{"compound": "La1 Mg2 Sr1", "space_group": "Fm-3m, #225", "method": "DFT-r2SCAN", "states at the Fermi level per eV per atom of its element (Sr 4d)": 0.75, "states at the Fermi level per eV per atom of its element (La 5d)": 1.64, "states at the Fermi level per eV per atom of its element (La 4f)": 0.15}
{"compound": "Mg1 Ni4 Zn8", "space_group": "I4/mmm, #139", "method": "DFT-r2SCAN", "volume [Å³ per atom]": 13}
{"compound": "MnCo3Ge2", "space_group": "P-3m1", "method": "DFT-r2SCAN", "field gradient Vzz (Mn) [×10²¹ V/m²]": -0.01}
{"compound": "orthorhombic rhenium hexafluoride", "method": "r²SCAN+rVV10", "site moments (Re) [μB]": 0.43}